First-principles data

interstitial O near the interface of amorphous HfO2 on amorphous InGa3Zn2O8, 3.4 Å into the amorphous HfO2 from interface 2, bonded to 2 Hf + 1 O at charge +2, bonded to 3 Hf at charge -2, Fermi level at the VBM of amorphous InGa3Zn2O8, against O2 molecules
functional: HISS
remark: one site in one model; not checked against measurements
formation energy (charge 0): 0.98 eV

one Bi atom on free-standing monolayer 1H-MoSe2 with O in place of one Se of the upper face
functional: RPBE on r²SCAN+rVV10 geometries
remark: the same calculation in r2SCAN+rVV10 missed its lab check
binding energy (at its deepest site, against the free atom, positive if bound): -0.06 eV
energy relative to the free atom (at the transition state for passing through): 5.46 eV
energy relative to an adatom on the pristine sheet (at its deepest site): 0.02 eV
energy relative to an adatom on the pristine sheet (at the transition state for passing through): 5.42 eV